amorphous InGaZnO4 of low density (5.24 g/cm³), Zn atom (bonded to 4 O; 2.95 Å from the defect) at an O vacancy (charge 0; the missing O was bonded to 1 Ga and 2 Zn; nearest metals Ga at 1.6 Å, Zn at 1.7 Å, Zn at 2.1 Å, Zn at 2.9 Å and Ga at 3.0 Å) | r2SCAN (remark: not checked against measurements; a learned potential made the glass; includes a lasting rearrangement of the glass; with the core hole its sign may differ) | ΔEB(Zn 1s, initial state) with respect to the pristine-film Zn average -0.22 eV | initial-state chemical shift of the Zn 1s XPS binding energy from the same atom's defect-free value -0.48 eV